Simulation summary

r2SCAN gives Ni5Si (Cmmm, No. 65) a bulk modulus B0 of 228 GPa.